Calculated properties

compound; symmetry; case; method; remark; result
germanium (Ge); -; N_Ge–Sn_Ge center, at the measured lattice, charge +1, C3v symmetry, local vibrational mode: the 2nd highest of 2, 2-fold degenerate; r2SCAN; -; ν_harm(¹⁵N) − ν_harm(¹⁴N) for isotopic substitution of the defect N -12.2 cm-1
monoclinic HfO2(001) on amorphous SiO2; -; "interstitial H (charge -1; 4.1 Å into the amorphous SiO2 from the interface; nearest its centre are H at 0.0 Å, Si at 1.5 Å and O at 2.5 Å) in a stack"; PBEsol on HSE06 geometries; "atoms' shifts narrowly missed their lab check; one small model of the interface"; "initial-state shift in the 1s binding energy of one oxygen atom caused by the defect centered 3.5 Å away -0.13 eV; initial-state shift in the 2p binding energy of one silicon atom caused by the defect centered 3.6 Å away -0.05 eV; initial-state shift in the 2p binding energy of one silicon atom caused by the defect centered 3.7 Å away -0.26 eV; initial-state shift in the 1s binding energy of one oxygen atom caused by the defect centered 3.8 Å away -0.09 eV; initial-state shift in the 1s binding energy of one oxygen atom caused by the defect centered 3.9 Å away -0.02 eV; initial-state shift in the 1s binding energy of one oxygen atom caused by the defect centered 4.0 Å away 0.04 eV"
ordered AlSb0.125As0.875; No. 216; point defect K_Al, ordered alloy, 16e Wyckoff site, 4-fold As coordination, average bond length 2.48 Å; r2SCAN; -; "nearest-neighbour K–As distance, charge state 0 2.92 angstrom; off-center displacement of K (charge state 0) 0.75 angstrom; nearest-neighbour K–As distance, charge state -1 2.82 angstrom; off-center displacement of K (charge state -1) 0.61 angstrom; nearest-neighbour K–As distance, charge state -2 2.94 angstrom; off-center displacement of K (charge state -2) 0.73 angstrom"
cadmium selenide (CdSe); No. 186; wurtzite, uniaxial tension along [10-10], all other stress components relaxed; r2SCAN; -; "strain energy at 1% tensile strain 0.4 meV/atom; strain energy at 2.5% tensile strain 2.4 meV/atom; strain energy at 5% tensile strain 9.8 meV/atom; strain energy at 7.5% tensile strain 22.0 meV/atom; strain energy at 10% tensile strain 38.9 meV/atom; strain energy at 12.5% tensile strain 60.2 meV/atom"
titanium nitride (TiN); No. 225; point defect Sn_i; r2SCAN; "not checked against measurements; it pushes an atom of N off its site"; dissolution energy of Sn, referenced to bulk Sn 15.27 eV
tantalum (Ta); No. 229; Mn substituting for Ta at a ⟨100⟩ edge dislocation, dislocation with b = ⟨100⟩ lying along ⟨011⟩ in the (011) slip plane, defect–image distance 9.3 Å along the line; PBEsol; the same calculation in r2SCAN missed its lab check; defect–dislocation interaction energy, with attraction counted as positive 1.51 eV
magnesium oxide (MgO); -; Ti_Mg–V_Mg center, charge +2, spin 1, about C2v symmetry, nucleus: O with 6 Mg at 2.07 to 2.13 Å, 2.96 Å from the atom with the most spin, mean of 2 alike; r2SCAN on HSE06 geometries; "HSE06, which gave the structure, may spread the hole too far; in a test radical the isotropic part was over 25% off the all-electron value"; "¹⁷O isotropic hyperfine coupling constant -1.32 MHz; electron–nuclear dipolar coupling constant T for ¹⁷O (A∥ = A_iso + 2T) -2.48 MHz"
α-cristobalite SiO2(101) surface with 4.9 single silanol groups per nm²; -; "surface O atom (bonded to Si, and to Si of the adsorbate; 0.1 Å above the adsorbate-free surface's top heavy atom) beside the adsorbed product of the step O-SiH(NMe2)2* + NH3 → O-SiH(NH2)(NMe2)* + HNMe2 (earlier: SiH(NMe2)3 binds at O-H and loses NMe2 as HNMe2), at a coverage of 0.61/nm²"; r2SCAN on r2SCAN+rVV10 geometries; the product may have lower forms; "ground-state partial charge on O from Bader analysis -1.63 e; Bader charge on core-ionised O, counting the hole's positive charge -0.91 e"
bare Rh(111); -; band of the symmetric Rh-C stretch of CH3 bonded to two Rh (one mode per cell) at the reacting site after the step AlMe3 → AlMe2* + Me*, 1.0 nm² cell; rev-vdW-DF2; "such values missed their lab check in r2SCAN+rVV10; the product may have lower forms"; harmonic vibrational wavenumber ν̃ 428 cm-1
a-InGaZnO (In:Ga:Zn = 2:3:1); -; Ga atom (bonded to 4 O at 1.82 to 1.87 Å) (the lower in coupling of 2 such), defect-free, melt-quenched sample 5; HSE06 on r2SCAN geometries; "such values missed their lab check; a learned potential made the glass"; ⁷¹Ga quadrupole coupling constant (C_Q) -11.4 MHz
o-Hf0.5Zr0.5O2(100) on a-SiO2; -; "Hf atom (bonded to 5 O at 1.97 to 2.09 Å; 3.8 Å from the defect's centre; 1.5 Å into the orthorhombic Hf0.5Zr0.5O2 from the interface) at an O vacancy with added N (charge +5; 1.0 Å into the amorphous SiO2 from the interface) in a stack"; PBEsol ΔSCF on HSE06 geometries; "atoms' shifts narrowly missed their lab check; one small model of the interface; the alloy is an ordered stand-in; includes a wider rearrangement of the stack; atoms move off their sites; the passivant doesn't stay bonded at the defect; the frozen core made Hf's shifts 21% too large in test molecules"; "XPS binding-energy shift of Hf 4f from the same atom's defect-free value 0.99 eV; initial-state Hf 4f binding energy shift relative to the same atom in the defect-free structure 1.03 eV; final-state contribution to the Hf 4f core-level shift relative to the same atom without the defect -0.04 eV"
extra Tl atom in porous organosilicate glass (SiCOH) with two methyl groups to three Si; -; q = +2 e, Fermi level in mid-gap, arithmetic mean over the global-minimum sites of the cells; HSE06 on r2SCAN geometries; "not checked against measurements; the glass is a bond-switching model"; dissolution energy with respect to a free Tl atom 2.12 eV
gaseous CoOI2; -; name: diiodooxocobalt; G0W0@ωB97X-D3(BJ)//ωB97X-D3(BJ); "not checked against measurements; a ground state's spin is unsure"; "binding energy of the occupied level numbered 1 from the HOMO, degenerate sets counted once 9.2 eV; binding energy of the occupied level numbered 2 from the HOMO, degenerate sets counted once 9.7 eV; binding energy of the occupied level numbered 3 from the HOMO, degenerate sets counted once 10.1 eV; binding energy of the occupied level numbered 4 from the HOMO, degenerate sets counted once 10.1 eV; binding energy of the occupied level numbered 5 from the HOMO, degenerate sets counted once 10.5 eV; binding energy of the occupied level numbered 6 from the HOMO, degenerate sets counted once 10.6 eV"
H loss from cyclo[C(CH3)CCCHCH(O)]* to the surface, giving cyclo[C(CH2)CCCHCH(O)]* + H*, on Ir(100); -; -; harmonic transition-state theory on optB88-vdW//rev-vdW-DF2; the same calculation in rev-vdW-DF2 missed its lab check on barriers; "log10(kf/s⁻¹) at 200 °C 5.6; log10(kf/s⁻¹) at 300 °C 6.9; log10(kf/s⁻¹) at 400 °C 7.8; log10 kb (s⁻¹ per site, unit coverages) at 300 °C 6.0"
AlH3(N(CH3)3) adsorbed on Al/Sc-terminated Al3Sc(111) precovered with 2.5 (MeCp) per nm²; -; 2.03 nm² cell; r2SCAN+rVV10//rev-vdW-DF2; "the same calculation in rev-vdW-DF2 missed its lab check on clean surfaces; the surface itself rearranges; the layer rearranges into a higher form than its reference, and a lower one may exist; it may split as it lands; an adsorbed state may be short-lived; may include a further rebuilding of the surface; the clean surface's cell may differ in width; it binds differently on the clean surface"; ΔΔE_ads vs. clean surface (positive = weaker binding) 0.69 eV
aqueous cleavage of the B-O bond of BF2-OSi(OH)3 (a cluster model of borosilicate glass) by HO2⁻ (keeping its O-O bond); -; associative attack at 1 molar etchant, with 3 more water molecules included explicitly; PBE0-D3(BJ)/SMD//B3LYP-D4; this method missed its lab check; "free energy of the pre-reaction complex with respect to the isolated reactants at 25 °C -28.7 kJ mol⁻¹; Gibbs free energy at 25 °C of adduct intermediate Int1 referenced to the infinitely separated reactants -111.6 kJ mol⁻¹; free energy of intermediate 2 (an adduct) with respect to the isolated reactants at 25 °C -46.4 kJ mol⁻¹; G_rel of the product complex (25 °C, reference: infinitely separated reactants) -100.6 kJ mol⁻¹"
thermal ALD of Ru on Ru(10-11) from Ru(2,3-dimethylbutadiene)(CO)3, followed by O3; -; doses: 10 Pa for 2 s then 100 Pa for 10 s, with 5 s purges, dmbd: 2,3-dimethylbutadiene; a mean-field microkinetic model on RPBE//rev-vdW-DF2 (worse than guessing on published processes); "this model missed its lab check; the precursor already loosens a ligand as it lands; the model has no sink for the precursor's carbon, so any that stays limits growth; saturation is unsure, as dense layers rebuild the surface; self-limited growth"; "net growth per cycle (GPC) of Ru at 200 °C 2.7 atoms/nm²; net growth per cycle (GPC) of Ru at 300 °C 1.8 atoms/nm²; net growth per cycle (GPC) of Ru at 400 °C 0.77 atoms/nm²"
O at the Σ5 (310)[001] symmetric tilt grain boundary in bcc W; -; interstitial, 6.3 solute atoms per nm²; r2SCAN; the solute changed the boundary's structure; "minimum O–W separation 2.01 angstrom; Q_Bader of solute O -1.28 e; Δδn (normal expansion, relative to clean GB) 0.28 angstrom"
elementary step AlH(CH3)2Cl* + NiCl* → Al(CH3)2Cl* + NiHCl* on Al-terminated NiAl(100); -; -; harmonic transition-state theory on r2SCAN+rVV10//rev-vdW-DF2; "the same calculation in rev-vdW-DF2 missed its lab check on barriers; further bonds break past the saddle"; log10 kb (s⁻¹ per site, unit coverages) at 300 °C 3.2
bare tetragonal SrTiO3(001), TiO2-ended; -; ordered monolayer of the sulfonic acid C8H18O3S (R-SO3H → RSO3* + H*, R = octyl, H* on a surface anion); optB88-vdW on rev-vdW-DF2 geometries; "not checked against measurements; a small difference, which magnifies errors"; "ΔE per added molecule (2.20 → 3.30 molecules/nm², ΔE < 0 favorable) -3.9 eV; ΔE per added molecule (3.30 → 4.95 molecules/nm², ΔE < 0 favorable) -1.7 eV"
SiH3 on Ru/Si-terminated CsCl-type RuSi(110) precovered with 12.3 F atoms per square nanometre; -; surface cell area 0.97 nm²; optB88-vdW//rev-vdW-DF2; "the same calculation in rev-vdW-DF2 missed its lab check on clean surfaces; the surface itself rearranges; the layer rearranges into a lower form than its reference; may include a further rebuilding of the surface"; "E_form using SiH4 gas and H2 gas as references -0.11 eV; ΔΔE_ads vs. clean surface (positive = weaker binding) 1.10 eV"
gallium nitride (GaN); -; Li_Ga–Si_Ga center, charge 0, spin 1/2, about Cs symmetry, nucleus: Ga with 4 N at 1.93 to 1.95 Å, 1.94 Å from the atom with the most spin; DD-PBE0 on HSE06 geometries; the isotropic part lacks core polarization; "isotropic hyperfine parameter a(⁶⁹Ga) -90.7 MHz; b(⁶⁹Ga) (axial hf term, A∥ = a + 2b) -1.05 MHz"
bixbyite indium oxide; No. 206; point defect Cd_In, In sublattice position coordinated by 6 O atoms, mean separation 2.19 Å, total spin magnetization 1 μB (charge state 0), 0 μB (charge state -1); HSE06 + one-dimensional multiphonon theory; "other routes probably dominate; such values missed their lab check badly, and real capture can be far faster"; "direct multiphonon electron capture cross-section at 300 K, charge state 0 6.5e-24 cm²; direct multiphonon electron capture cross-section at 150 K, charge state 0 1.4e-24 cm²; direct multiphonon electron capture cross-section at 450 K, charge state 0 3.1e-23 cm²; electron capture coefficient Cn at 300 K by direct multiphonon capture, initial charge state 0 1.6e-16 cm³/s; local Arrhenius activation energy of the electron-capture cross-section σn at about 300 K, trap charge 0 before capture 0.09 eV"
the reaction CoH(PF3)* → Co(PF3)* + H* on Co/Si-terminated CoSi2(110); -; -; harmonic transition-state theory on optB88-vdW//rev-vdW-DF2; the same calculation in rev-vdW-DF2 missed its lab check on barriers; "log10(kf/s⁻¹) at 200 °C 12.7; log10(kf/s⁻¹) at 300 °C 12.8; log10(kf/s⁻¹) at 400 °C 12.8; log10 kb (s⁻¹ per site, unit coverages) at 300 °C 6.9"